| Compound | System | Functional | Remark | Result |
|---|---|---|---|---|
| [Ni(C₅H₇NO₄)(H₂O)₃] in aqueous solution | octahedral, triplet, ligand bound by 1 amine N and 2 carboxyl O; ligand, in any protonation state: L-glutamate | ωB97M-V/SMD//B3LYP-D4 with 12 explicit outer waters | - | summed IAO partial charge of the outer waters -0.15 e |
| Cl⁻ formation from gas-phase LuCl₂⁻ by neutral loss of LuCl | - | ωB97M-V//ωB97X-D3(BJ) | not checked against measurements | ΔE_diss(0 K) 2.58 eV |
| elementary step CH₄* → CH₃* + H* on the N-terminated (10-11) surface of ε-phase TaN | - | RPBE//rev-vdW-DF2 | not checked against measurements | reaction energy with each species adsorbed separately -0.73 eV |
| InGaZnO₄:Sn (R3m) at a doping concentration of 4.9×10²⁰ cm⁻³ (4% of In replaced) | crystal with Ga and Zn in separate layers, periodic array of neutral dopants, at the undoped r2SCAN lattice, no spin-orbit coupling | LAK on r2SCAN geometries | not checked against measurements | EF − EC (rigid-band approximation, undoped host at the same electron concentration) 0.762 eV; Fermi-level DOS of the undoped crystal in the rigid-band approximation (RBA) at the same electron density n 1.2e+21 per eV per cm³ |
| antipolar orthorhombic (Pbca) Hf0.5Zr0.5O2 with Sc on 6.25% of the cation sites and compensating vacancies on 1.56% of the O sites | clamped to the polar phase's (111) plane at +2% biaxial strain, in its own lowest orientation, one quasi-random Hf15Zr15Sc2O63 cell | HSE06 on r2SCAN+rVV10 geometries | not checked against measurements | HOMO energy relative to the polar Pca2_1 film, anion-aligned -0.07 eV; ΔE_CBM vs polar Pca21 film (anion alignment) 0.08 eV |
| the gas-phase reaction Si(NEt2)4 + NH3 → Si(NH2)(NEt2)3 + HNEt2 | - | PBE0-D3(BJ) | not checked against measurements | reaction enthalpy at 298 K -1.6 kJ mol⁻¹; ΔS(298 K, 1 bar) for the reaction 72 J/(mol K) |
| attack of an F⁻ ion on Ge(GeH₃)F₂–H (a cluster mimicking germanium) with Ge–H bond cleavage under aqueous conditions | 3 further explicit waters, etchant at 1 mol/L, associative path | PBE0-D3(BJ)/SMD//B3LYP-D4 | this method missed its lab check; ωB97M-V's barriers for Ge and SiGe are far above those from measured etch rates | Gibbs free energy barrier at 25 °C (largest rise from the reactants or any preceding minimum) 134.6 kJ mol⁻¹; base-10 logarithm of the per-bond Eyring rate in s⁻¹ at 25 °C and an etchant concentration of 1 mol L⁻¹ -10.8 |
| the reaction SiCl3OC(CH3)(CHC(CH3)(O))* → SiCl2OC(CH3)(CHC(CH3)(O))* + Cl* on Si-terminated CoSi2(111) | - | rev-vdW-DF2 | this method missed its lab check; a lower, chelated state may have been missed | forward barrier Ea,fwd, referenced to the adsorbed reactant 1.04 eV |